Calculated properties

Q: What does WC give for Cu₈SnGe (P422, no. 89) (remark: doubtful: it includes the strain energy of another functional's geometry)?
A: The formation energy is 0.13 eV/atom.

Q: What does r2SCAN+rVV10 give for Zr3NiSi3 (C2/m) (remark: doubtful: it includes the strain energy of another functional's geometry)?
A: The formation energy is -0.99 eV/atom.